First-principles data

## vitreous TiO2, one N2 molecule, min.-energy site, 1 cell, d(center–nearest atom) = 2.51 Å in pristine glass, min. contact d(N···O) = 2.66 Å
rev-vdW-DF2 on r²SCAN+rVV10 geometries results
remark: not checked against measurements; a learned potential made the glass
solution energy E_sol (gas-phase reference, negative = bound): 0.47 eV

## hexagonal B2Zr (No. 191), indium-for-zirconium substitution, Δμi ≤ 0 and vacancy E_f ≥ 0 as the only bounds on the rich limits, no limits from other compounds
optB86b-vdW on r²SCAN geometries results
remark: not checked against measurements; may not be converged with the cell's size
In impurity formation energy in the Zr-rich limit, referenced to bulk In: 5.73 eV
In impurity formation energy in the B-rich limit, referenced to bulk In: 2.58 eV

## In atom inserted into amorphous Zn2SiO4, in charge state +1, EF = (E_VBM + E_CBM)/2, averaged over the most favourable site per cell
r2SCAN results
remark: not checked against measurements; a learned potential made the glass
solution energy referenced to bulk In: -0.32 eV
insertion energy relative to an isolated In atom: -2.72 eV

## trigonal Al3Ni2 (No. 164), lanthanum-for-nickel substitution, Δμi ≤ 0 and vacancy E_f ≥ 0 as the only bounds on the rich limits, no limits from other compounds
PBEsol on r²SCAN geometries results
remark: not checked against measurements
La impurity formation energy in the Ni-rich limit, referenced to bulk La: 2.97 eV
La impurity formation energy in the Al-rich limit, referenced to bulk La: 1.41 eV

## cubic CNb (No. 225), chromium-for-niobium substitution
optB86b-vdW on r²SCAN geometries results
remark: not checked against measurements
solution energy of Cr relative to bulk Cr and bulk Nb: 1.93 eV

## excess Ag atom dissolved in P-doped SiO2 glass with P:Si of 1:8, in charge state +2, EF = (E_VBM + E_CBM)/2, averaged over the most favourable site per cell
r2SCAN results
remark: not checked against measurements; the glass is a bond-switching model; charge or spin leaves the guest in some cells
solution energy referenced to bulk Ag: 5.08 eV
insertion energy relative to an isolated Ag atom: 2.21 eV

## Ni atom inserted into amorphous AlN, in charge state +3, EF = (E_VBM + E_CBM)/2, averaged over the most favourable site per cell
HSE06 on r²SCAN geometries results
remark: not checked against measurements; a learned potential made the glass; charge or spin leaves the guest in some cells
insertion energy relative to an isolated Ni atom: -0.04 eV

## Ir atom inserted into amorphous Si4O5N2, in charge state -1, EF = (E_VBM + E_CBM)/2, averaged over the most favourable site per cell
HSE06 on r²SCAN geometries results
remark: not checked against measurements; a learned potential made the glass
insertion energy relative to an isolated Ir atom: -3.54 eV

## tetragonal Al3Nb (No. 139), platinum-for-niobium substitution, Δμi ≤ 0 and vacancy E_f ≥ 0 as the only bounds on the rich limits, no limits from other compounds
RPBE on r²SCAN geometries results
remark: not checked against measurements
Pt impurity formation energy in the Nb-rich limit, referenced to bulk Pt: 0.31 eV
Pt impurity formation energy in the Al-rich limit, referenced to bulk Pt: -1.37 eV

## tetragonal Al3Ti (No. 139), osmium-for-titanium substitution, Δμi ≤ 0 and vacancy E_f ≥ 0 as the only bounds on the rich limits, no limits from other compounds
optB86b-vdW on r²SCAN geometries results
remark: not checked against measurements
Os impurity formation energy in the Ti-rich limit, referenced to bulk Os: 0.60 eV
Os impurity formation energy in the Al-rich limit, referenced to bulk Os: -1.01 eV

## vitreous GeSe2, one triplet O2 molecule, min.-energy site, 1 cell, d(center–nearest atom) = 3.39 Å in pristine glass, min. contact d(O···Se) = 3.38 Å
rev-vdW-DF2 on r²SCAN+rVV10 geometries results
remark: not checked against measurements; a learned potential made the glass; the search can miss sites where the gas takes an electron or reacts
solution energy E_sol (gas-phase reference, negative = bound): -0.23 eV

## hexagonal AlCV2 (No. 194), palladium-for-vanadium substitution
r2SCAN results
remark: not checked against measurements
solution energy of Pd relative to bulk Pd and bulk V: 1.95 eV

## orthorhombic RhSi (No. 62), rhenium-for-silicon substitution
RPBE on r²SCAN geometries results
remark: not checked against measurements
solution energy of Re relative to bulk Re and bulk Si: 4.00 eV

## hexagonal B2Ti (No. 191), beryllium-for-boron substitution
optB86b-vdW on r²SCAN geometries results
remark: not checked against measurements; may not be converged with the cell's size
solution energy of Be relative to bulk Be and bulk B: 1.32 eV

## interstitial Be impurity in carbon-doped silicon oxide (SiCOH) with 2 CH3 per 3 Si, in charge state +1, EF = (E_VBM + E_CBM)/2, averaged over the most favourable site per cell
r²SCAN+rVV10 on r²SCAN geometries results
remark: not checked against measurements; the glass is a bond-switching model
solution energy referenced to bulk Be: 1.91 eV
insertion energy relative to an isolated Be atom: -1.97 eV

## an extra Ir atom in amorphous LaAlO3, charge +2, Fermi level at mid-gap, mean over cells' lowest sites
HSE06 on r²SCAN geometries results
remark: not checked against measurements; a learned potential made the glass
insertion energy relative to an isolated Ir atom: -3.69 eV

## W (Pm-3n), Pt on W's site, the lowest of the inequivalent sites
PBEsol on r²SCAN geometries results
remark: not checked against measurements
solution energy of Pt relative to bulk Pt: -0.38 eV

## cubic Nb (No. 229), chromium interstitial
r2SCAN results
remark: not checked against measurements
solution energy of Cr relative to bulk Cr: 3.18 eV

## an extra Ta atom in amorphous Al2O3, charge +2, Fermi level at mid-gap, mean over cells' lowest sites
r2SCAN results
remark: not checked against measurements; a learned potential made the glass
solution energy referenced to bulk Ta: 1.86 eV
insertion energy relative to an isolated Ta atom: -6.06 eV

## single In interstitial in amorphous SiOₓ, x = 1.75, in charge state +1, EF = (E_VBM + E_CBM)/2, averaged over the most favourable site per cell
PBEsol on r²SCAN geometries results
remark: not checked against measurements; the glass is a bond-switching model
solution energy referenced to bulk In: 1.28 eV
insertion energy relative to an isolated In atom: -1.44 eV

## tetragonal N2TaTi (No. 141), cadmium-for-nitrogen substitution, alloy with ordered site occupancies
RPBE on r²SCAN geometries results
remark: not checked against measurements
solution energy of Cd relative to bulk Cd and N2: 9.10 eV

## cubic CHf (No. 225), boron interstitial, lowest-energy site, B coordinated by 3 C and 1 Hf, B from B2H6 with H2 as by-product
r2SCAN results
remark: not checked against measurements
energy of solution ΔE_sol (ZPE not included): 3.09 eV
solution energy E_sol including zero-point energy: 2.77 eV

## hexagonal NV (No. 187), beryllium-for-vanadium substitution, Δμi ≤ 0 and vacancy E_f ≥ 0 as the only bounds on the rich limits, no limits from other compounds
optB86b-vdW on r²SCAN geometries results
remark: not checked against measurements; a structure wasn't relaxed in its final electronic state
Be impurity formation energy in the V-rich limit, referenced to bulk Be: 3.51 eV
Be impurity formation energy in the N-rich limit, referenced to bulk Be: 0.77 eV

## hexagonal Pd2Si (No. 189), titanium-for-silicon substitution, most favorable crystallographically distinct site
r2SCAN results
remark: not checked against measurements
solution energy of Ti relative to bulk Ti and bulk Si: 0.53 eV